According to HSE06-D3(BJ)//r2SCAN+rVV10, the etch step (*O)SiF3 + HF(g) + NH3(g) → *OH + NH3(g) + SiF4(g) (HF breaking the last Si-O back bond, with NH3 as the proton's relay; once the site has reacted with 2 HF) on amorphous SiO2 with 1.4 free OH per nm² (at the Si that starts bonded to F at 1.56, F at 1.57, F at 1.58 and O at 1.59 Å, whose 1.59 Å bond breaks, 1.45 nm² cell) (remark: r2SCAN+rVV10 missed its lab check on barriers; a barrierless path may exist; a higher saddle may lie on the way; one patch of a glass that a learned potential made; one site of one small amorphous model; the saddle covers only a later part of the step; the surface is metastable, as it has a lower form) has an activation barrier (from the start of the path) of 0.47 eV, a transition-state energy (relative to the separated reactants) of -1.01 eV and an overall barrier (largest rise from any state to a later one, desorption included) of 1.59 eV.
At the HSE06-D3(BJ)//r2SCAN+rVV10 level, the etch step (*O)(*Si)(*SiF)SiF + HF(g) → (*O)(*Si)SiF2 + *SiHF (HF breaking the Si-Si dimer bond; O inserted in one of its back bonds) on dimerized Si(100)-(2×1) with one terminal Si-F bond per dimer atom (simulation box with 1.18 nm² in-plane area) (remark: r2SCAN+rVV10 missed its lab check on barriers) shows an activation barrier (from the adsorbed state) of 1.68 eV.
At the RPBE//r2SCAN+rVV10 level, the reaction B2H6(g) → BH3* + BH3(g) (dissociative adsorption) at the two atoms of one dimer (bare Ge and bare Ge) on otherwise H-passivated Ge(001) 2×1 strained +1.5% in plane (slab model with a 2.64 nm² lateral cell) (remark: r2SCAN+rVV10 missed its lab check on barriers; a lower path may exist; no saddle was found) shows an activation barrier (from the adsorbed state) of 1.20 eV and an overall barrier (largest rise from any state to a later one, desorption included) of 1.34 eV.
According to r2SCAN+rVV10, the etch step (*N)TiF3 + HCl(g) → *NH + TiClF3(g) (HCl breaking the last Ti-N back bond; once the site has reacted with 2 HF; Ti in place of the reacting Si atom; the site also has a dative bond to *NH; the site also has a dative bond to *NH2) on β-Si3N4(0001) with 6.0 NH2 and 6.0 NH per nm² (1.50 nm² cell) (remark: this method missed its lab check on barriers; a higher saddle may lie on the way; a lower path may exist; a proton is already shared or passed in the adsorbed state; the reference surface relaxed to a lower form) has an activation barrier (from the adsorbed state) of 4.19 eV.
According to HSE06-D3(BJ)//r2SCAN+rVV10, the reaction Cl* + H* → HCl(g) (recombinative desorption) at two top atoms that face each other across a trough (Si-Cl and Ge-H) on otherwise H-covered Si(110) (1.25 nm² cell) (remark: r2SCAN+rVV10 missed its lab check on barriers) has an activation barrier of 2.71 eV, a reverse barrier (from the adsorbed products) of 0.09 eV and an overall barrier (largest rise from any state to a later one, desorption included) of 2.87 eV.